Calculated properties

Crystal & Symmetry & Case & Theory & Result \\
\hline
PaMgSbO6 & P-31c & Mössbauer hyperfine parameters of 121Sb & r²SCAN & Sb IS vs. InSb 8.30 mm/s; Sb quadrupole coupling constant -0.84 mm/s; Vzz(Sb) 1.91 ×10²¹ V/m²; EFG asymmetry (Sb) 0.00 \\
K5SbO5 & C2 & Mössbauer hyperfine parameters of 121Sb & r²SCAN & Sb IS vs. InSb 6.46 mm/s; Sb quadrupole coupling constant -2.53 mm/s; Vzz(Sb) 5.77 ×10²¹ V/m²; EFG asymmetry (Sb) 0.69 \\
Sc6SbAs3S2 & C2/m & Mössbauer hyperfine parameters of 121Sb & r²SCAN & Sb IS vs. InSb 1.38 mm/s; Sb quadrupole coupling constant 0.63 mm/s; Vzz(Sb) -1.44 ×10²¹ V/m²; EFG asymmetry (Sb) 0.12 \\
Pd5CaSb2 & Immm & Mössbauer hyperfine parameters of 121Sb & r²SCAN & Sb IS vs. InSb 1.57 mm/s; Sb quadrupole coupling constant -6.24 mm/s; Vzz(Sb) 14.2 ×10²¹ V/m²; EFG asymmetry (Sb) 0.48 \\
MnRhSb & F-43m & 121Sb Mössbauer spectrum & r²SCAN & Sb IS vs. InSb 1.91 mm/s; Sb quadrupole coupling constant 0.00 mm/s \\
Sc4SiSb & C2/c & Mössbauer hyperfine parameters of 121Sb & r²SCAN & Sb IS vs. InSb 1.80 mm/s; Sb quadrupole coupling constant -3.50 mm/s; Vzz(Sb) 7.97 ×10²¹ V/m²; EFG asymmetry (Sb) 0.76 \\
Au3La2Sb & Fmmm & Mössbauer hyperfine parameters of 121Sb & r²SCAN & Sb IS vs. InSb 1.15 mm/s; Sb quadrupole coupling constant 6.32 mm/s; Vzz(Sb) -14.4 ×10²¹ V/m²; EFG asymmetry (Sb) 0.01 \\
LaSbOSe2 & P4/nmm & 121Sb Mössbauer spectrum & r2SCAN+rVV10 & Sb IS vs. InSb -5.65 mm/s; Sb quadrupole coupling constant 7.32 mm/s; Vzz(Sb) -16.7 ×10²¹ V/m²; EFG asymmetry (Sb) 0.00 \\